With r2SCAN, we obtain for neutral antisite Hg on the Te sublattice (next to 3 Cd and 1 Hg) in HgCdSeTe [P3m1] (32-atom host supercell, chemical potentials taken from the elemental phases) an E$_{form}$ of 2.16 eV.
Calculations on an Al atom occupying a Ga lattice site (next to 1 Ga and 3 Se) in Ga$_3$InSe$_2$S$_2$ [P$\bar{3}$m1] (1 out of 18) with r2SCANh yield a theoretical maximum gap around the Fermi energy of 2.029 eV and a theoretical highest occupied to lowest unoccupied eigenvalue gap of 2.029 eV.
With PET-OMat-S (machine-learned potential), we obtain for a (001)-oriented Au$_2$NiLa$_2$ surface [C2/m] (10.5 Å thick film) a specific surface energy of 0.68 J/m^2.
Calculations on ZrMnNa$_2$Se$_4$ [P2/m] with r2SCAN (remark: not the ground state) yield a cell parameter a of 6.825 angstrom, a lattice parameter b of 3.918 angstrom and a c-axis lattice parameter of 7.237 angstrom.
With LDA, we obtain for a neutral Zn vacancy defect (site 2 of 3) in 6H-ZnS (periodic cell with 36 atoms) a maximum atom-resolved spin moment of 0.000 Bohr magnetons.
Calculations on Pd4Pt2Ge3 [Amm2] with LDA yield an E$_{form}$ of -0.50 eV/atom.
Calculations on the (110) surface of Ti2W2C3 [C2/m] (8.7 Å film) with PBEsol yield a vacuum work function of 3.41 eV.
With PBEsol+DMFT, we obtain for Pd3NiS4 [P42/m] a theoretical band gap of 0.00 eV.
Calculations on a Sn atom occupying a Si lattice site in Ti$_2$SiGe$_3$ [C222] (1 out of 6) with LDA yield a DOS within ~0.4 eV of E$_F$ of 0.405 states/eV per atom.
Calculations on a Pd atom occupying a Mo lattice site (site 2 of 2) in beta-MoMgO$_4$ [C2/m] (1 out of 4) with HSE06 yield a cell parameter a of 10.10 angstrom, a lattice parameter b of 9.392 angstrom, a c-axis lattice parameter of 7.001 angstrom, an average distance from the dopant site to its 4 nearest neighbors of 1.800 angstrom and an atomic volume change ΔΩ/Ω$_0$ of -0.772 %.
Calculations on a neutral Cd vacancy defect in CdAuCsSe$_2$ [C2/m] (30-atom host supercell, chemical potentials taken from the elemental phases) with PBEsol yield an E$_{form}$ of 2.73 eV.
Calculations on a (10$\bar{1}$0)-oriented D019 InTi$_3$ surface [P6$_3$/mmc] (10.1 Å thick film) with v2-sregTM yield a DOS within ~0.2 eV of E$_F$ of 1.463 states/eV per atom.
With r2SCAN, we obtain for a neutral C vacancy in Y8C3NS4 [R-3m] (32-atom cell) a DOS within ~0.4 eV of E$_F$ of 0.248 states/eV per atom.
Calculations on a Cd atom occupying a Ti lattice site in Pd$_3$Ti$_2$ [C2/m] (1 out of 12) with r2SCAN+D3(BJ)-ATM yield a DOS within ~0.4 eV of E$_F$ of 0.703 states/eV per atom.
With r2SCAN, we obtain for a neutral Ar interstitial in Y2Pd5Si2 [P4/mmm] (36-atom cell, from the pure elements) an E$_{form}$ of 7.82 eV.
With r2SCAN, we obtain for a (010)-oriented SnMnSb$_2$O$_8$ surface [Cmmm] (10.2 Å thick film) (remark: not the ground state) a net spin moment of 0.41 μB/atom.
Calculations on a neutral Kr interstitial in NaGeP [P3m1] (72-atom host supercell, chemical potentials taken from the elemental phases) with PBEsol yield an E$_{form}$ of 2.45 eV.
With HISS, we obtain for a (11$\bar{2}$0)-oriented Cd$_3$Mg$_2$Se$_3$Te$_2$ surface [R3m] (8.8 Å thick film) a theoretical E$_g$^dir of 2.738 eV.
Calculations on a Se atom occupying a Sb lattice site (site 2 of 2) in AlIn$_3$As$_2$Sb$_2$ [P3m1] (1 out of 8) with PET-MAD-S 1.6+D3(BJ) (machine-learned potential) yield a ΔE$_{sub}$ of -0.81 eV.
With HSE06, we obtain for a (110)-oriented Rh$_5$NbMg$_4$ surface [P4/mmm] (8.8 Å thick film) a vacuum work function of 4.36 eV.
Calculations on a neutral In vacancy (site 3 of 5) in In5Ga2P3As4 [Cm] (42-atom cell) with r2SCAN (remark: doubtful: the moment doesn't fit the electron count, so bands are partly filled on this k-mesh) yield a theoretical highest occupied to lowest unoccupied eigenvalue gap of 0.000 eV.
Calculations on AgCu$_3$Ni$_4$Co$_4$Al$_4$ [Immm] with HSE03 (remark: doubtful) yield an atomic volume of 12.4 Å³/atom.
Calculations on SbP [P$\bar{1}$] with r2SCAN+D3(BJ) yield a cell parameter a of 3.192 angstrom, a lattice parameter b of 5.597 angstrom and a c-axis lattice parameter of 6.108 angstrom.
Calculations on a neutral Al vacancy defect (15-fold site) in Al$_3$Fe$_5$B$_2$ [P4/mbm] (periodic cell with 40 atoms) with HSE06 (remark: doubtful) yield a net spin magnetisation per cell of 43.46 Bohr magnetons.
With PBEsol, we obtain for a Nb atom occupying a vanadium lattice site (site 3 of 3) in V$_3$Ba$_2$O$_9$ [P2$_1$] (1 out of 6) a net spin magnetisation per cell of 2 Bohr magnetons and a maximum atom-resolved spin moment of 1.308 Bohr magnetons.
With LDA, we obtain for a Zn atom occupying an Al lattice site (site 2 of 2) in Al$_2$Ga$_4$BP$_7$ [R3m] (1 out of 6) a theoretical maximum gap around the Fermi energy of 0.420 eV and a theoretical highest occupied to lowest unoccupied eigenvalue gap of 0.000 eV.
With r2SCAN, we obtain for Ni substituting for Ru (next to 2 Al, 2 Rh, 4 Ru and 6 Ti) in Ti2Ru3RhAl2 [Pmm2] (1 in 12) a DOS within ~0.4 eV of E$_F$ of 0.282 states/eV per atom.
With DD-r2SCANH, we obtain for La$_4$H$_{11}$F [Cm] a theoretical band gap of 2.34 eV.
Calculations on a sheet of AgHS [Aem2] (2 layers) with MGGAC yield an ionisation energy of 5.72 eV.
With HSE06, we obtain for a (010) slab of Ga$_3$PAs$_2$ (~10 Å thick ({10-10} of the parent hexagonal lattice), outermost As replaced by Sb) a CBM depth below vacuum of 3.64 eV.
With LDA, we obtain for the (100) surface of SrRuRhSi2 [I-4m2] (8.3 Å film) a vacuum work function of 3.84 eV.
Calculations on the (110) surface of Ni4Zn [I4/m] (11.8 Å film) with HSE06 yield a net spin moment of 0.62 μB/atom.